Formula  Case  Method  Remark  Result
Hf(NMe2)4 adsorbed on fluorinated rutile SnO2(110), with 4.7 terminal F and 4.7 bridging F per nm²  coverage 0.78 per nm², reacted: its Hf on 2 F, rearranged, and in the adsorbate 1 N-N bond formed  r2SCAN+rVV10  not checked against measurements; electrons probably enter the slab's conduction band, so it's sensitive to the cell and method; depends on the slab's thickness; other products may be lower  E_ads for reactive adsorption from the gas phase (negative if exothermic) -3.29 eV
bare Mo(110)  band of the symmetric N-C stretch of CH3 bonded to N (one mode per cell) at the reacting site before the step NMe2* → MeN=CH2* + H* (earlier: NMe2 is adsorbed alone), 1.1 nm² cell  PBEsol  such values missed their lab check in r2SCAN+rVV10  harmonic wavenumber 913 cm⁻¹